Simulation summary

crystal, space group, functional, result
Y2Zn4Ga3Al, P-4m2, DFT-r2SCAN, PDOS(EF) of yttrium 4d orbitals per eV per atom of Y 0.49; PDOS(EF) of zinc 3d orbitals per eV per atom of Zn 0.012; PDOS(EF) of gallium 4s orbitals per eV per atom of Ga 0.020; PDOS(EF) of gallium 4p orbitals per eV per atom of Ga 0.25; PDOS(EF) of aluminum 3p orbitals per eV per atom of Al 0.19
monoclinic K3Ca2RuO6, #12, DFT-r2SCAN, net spin moment 0.00 Bohr magnetons per atom
monoclinic RaPb5S6, #12, r2SCAN+rVV10, density of states effective mass for electrons 0.26 m_e; effective density of states in the conduction band at 300 K 3.4e+18 cm^-3; splitting between the lowest and second-lowest conduction bands 0.56 eV; mh 0.46 m_e; hole DOS mass mdh 0.76 m_e; effective density of states at the valence band edge at 300 K 1.7e+19 cm^-3
MnRu6Al5, Cmmm, DFT-r2SCAN, ⟨q_Bader⟩(Mn) 0.73 e; ⟨q_Bader⟩(Ru) -1.83 e; ⟨q_Bader⟩(Al) 2.05 e
hexagonal Sc3Ir2PdAl3, #189, DFT-r2SCAN, DOS(EF) (with SOC) 0.59 per eV per atom
hexagonal calcium hexaaluminate (CaAl12O19), #186, DFT-r2SCAN, cell volume per atom 9.2 Å^3/atom
tetragonal ordered BaIn1.5Ga2.5, #115, DFT-r2SCAN, ε1 at 633 nm -1.6; imaginary dielectric function ε2(633 nm) 24
alpha-nickel molybdate, #12, r2SCAN+U, B/G 2.68; compressional wave velocity 6.49 km/s; transverse wave speed cT 3.24 km/s; average speed of sound 3.63 km/s; ΘD 469 K; theoretical minimum κL 1.4 W/(m K)